Computed values

polar-oriented Al₀.₂₅Ga₀.₇₅N with Si₃N₄ overlayers, N atom (bonded to 3 Ga at 1.84 to 1.85 Å; 0.0 Å from the defect's centre; 1.0 Å into the Al0.25Ga0.75N from the interface at the N face (000-1) of Al0.25Ga0.75N) at an N dangling bond (backed by three Ga) (charge -1; 1.0 Å into the Al0.25Ga0.75N from the interface at the N face (000-1) of Al0.25Ga0.75N) in a stack by PBEsol ΔSCF on HSE06 geometries (remark: atoms' shifts narrowly missed their lab check; one small model of the interface) → core-level N 1s binding-energy shift (relative to the same atom without the defect) -2.22 eV, initial-state part of the N 1s shift (relative to the same atom without the defect) -1.83 eV, final-state (screening) part of the N 1s shift (relative to the same atom without the defect) -0.39 eV
adsorbate-free NiAl(110), ordered monolayer of the carboxylic acid C12H24O2 (R-COOH → RCOO* + ½ H2, R = undecyl), packing density 4.33 molecules/nm², 1 per supercell by r2SCAN+rVV10 on rev-vdW-DF2 geometries (remark: not checked against measurements) → reaction energy per molecule (from the uncoated surface and the gas, negative if favourable) -2.34 eV, work function of the uncoated surface 4.90 eV